* otherwise clean InAs(111)B-2×2, reaction C2H5* → C2H5(g) (desorption of a radical) at a surface As adatom, a neighbouring As bears nothing, 1.92 nm² cell: RPBE//r²SCAN+rVV10 (remark: not checked against measurements) ΔE_des 0.54 eV